Simulation summary

| compound | symmetry | theory | remark | E$_{form}$ [eV per atom] |
|---|---|---|---|---|
| HfTi4N5 | Immm | PET-OMat-S (machine-learned potential) | - | -1.78 |
| Cu$_{2}$HgGeSe$_{2}$Te$_{2}$ | Fmm2 | r²SCAN | - | -0.21 |
| BaMgCu$_{2}$ | P6$_{3}$/mmc | r²SCAN+rVV10+SOC | doubtful: it includes the strain energy of another functional's geometry | -0.01 |
| Mo$_{2}$STe$_{3}$ | Pmn2$_{1}$ | r²SCAN+rVV10 | - | -0.46 |